Simulation summary

CuPdO2 (copper palladium oxide) in Pmna
functional: DFT (r2SCAN)
volume per atom: 11.6 Å³ per atom

La8PdGe2 (lanthanum palladium germanide) in C2/m
functional: DFT (r2SCAN)
volume per atom: 30.9 Å³ per atom

Ca2GaSi3 (calcium gallium silicide) in Imm2
functional: DFT (r2SCAN)
volume per atom: 20.7 Å³ per atom

CaNiGe in P21/c
functional: DFT (r2SCAN)
volume per atom: 19.2 Å³ per atom

C17H10Br2O4S in P-1
functional: r2SCAN+rVV10
volume per atom: 11.5 Å³ per atom

intermetallic CePd2Sn4 in Cmcm
functional: DFT (r2SCAN)
volume per atom: 23.0 Å³ per atom

intermetallic Ni4Zn9 in I-43m
functional: DFT (r2SCAN)
volume per atom: 12.8 Å³ per atom

intermetallic Y2PtGa in P21/m
functional: DFT (r2SCAN)
volume per atom: 22.9 Å³ per atom

ScAgSbS4 in Imma
functional: DFT (r2SCAN)
volume per atom: 22.7 Å³ per atom

MgAt2O6 in P21
functional: DFT (r2SCAN)
volume per atom: 14.1 Å³ per atom

intermetallic LaNi2GaSn in P4/nmm
functional: DFT (r2SCAN)
volume per atom: 18.9 Å³ per atom

La2Pt6Sb in C2/m
functional: DFT (r2SCAN)
volume per atom: 20.1 Å³ per atom